Computed values

compound  space group  system  functional  remark  result
CuNbO3  C2/m  electrons  r2SCAN with spin–orbit coupling  The undoped crystal's own electrons and holes change the coefficient by 10 μV/K or more up to 10¹⁸ per cm³ at 900 K, and the second set's often at heavier doping and lower temperature too. Those values hang on the gap, and on giving electrons and holes the same relaxation time. r2SCAN usually makes a gap too narrow. HSE06 gives these bands a gap of 2.19 eV  Seebeck coefficient at 900 K (doping 1e+18 per cm³) -542 μV/K; Seebeck coefficient at 900 K (doping 1e+19 per cm³) -562 μV/K; Seebeck coefficient at 900 K (doping 1e+20 per cm³) -372 μV/K; Seebeck coefficient at 900 K (doping 1e+21 per cm³) -164 μV/K
FeCaN3  Cmcm, #63  -  DFT-r2SCAN  has imaginary modes; without LO-TO splitting  highest zone-center phonon frequency 1617 cm⁻¹
Ba4OBr6  P63mc, #186  free carriers (electrons)  r2SCAN with spin–orbit coupling  -  highest power factor over relaxation time (300 K) 13 ×10¹⁰ W/(m K² s); highest power factor over relaxation time (600 K) 25 ×10¹⁰ W/(m K² s); highest power factor over relaxation time (900 K) 30 ×10¹⁰ W/(m K² s)
Ga5P3Te3  Pmm2  -  r2SCAN+rVV10  -  mean on site force constant (Ga) 149 N/m; mean on site force constant (P) 186 N/m; mean on site force constant (Te) 120 N/m
Ba2Zn2P2O  C2/m  -  r2SCAN with spin–orbit coupling  The undoped crystal's own electrons and holes change the coefficient by 10 μV/K or more up to 10¹⁸ per cm³ at 900 K, and the second set's often at heavier doping and lower temperature too. Those values hang on the gap, and on giving electrons and holes the same relaxation time. r2SCAN usually makes a gap too narrow. HSE06 gives these bands a gap of 1.61 eV  undoped Seebeck coefficient (best conducting, 600 K) -511 μV/K; undoped Seebeck coefficient (best conducting, 900 K) -297 μV/K; undoped Seebeck coefficient (second, 600 K) -450 μV/K; undoped Seebeck coefficient (second, 900 K) -420 μV/K; undoped Seebeck coefficient (third, 600 K) -373 μV/K; undoped Seebeck coefficient (third, 900 K) -317 μV/K
MgSb2O6  P42/mnm  -  DFT-r2SCAN  -  highest phonon frequency 801 cm-1; mean phonon frequency 416 cm-1; Debye temperature of the mean phonon frequency 798 K; widest phonon gap 30 cm-1; zero point energy 77.4 meV/atom; isochoric specific heat at 298 K 0.438 J/(g K)
ordered Sr0.5Ca0.5P  P-62m, #189  for T = 600 K  r2SCAN+rVV10  -  frequency below which heat is carried in 100 nm grains (50%) 78 cm-1; frequency below which heat is carried in 100 nm grains (90%) 183 cm-1
TaTiScO6  P42nm, #102  p-type transport  HSE06 with spin–orbit coupling  -  Seebeck coefficient at 900 K (doping 1e+18 per cm³) 719 μV/K; Seebeck coefficient at 900 K (doping 1e+19 per cm³) 520 μV/K; Seebeck coefficient at 900 K (doping 1e+20 per cm³) 324 μV/K; Seebeck coefficient at 900 K (doping 1e+21 per cm³) 143 μV/K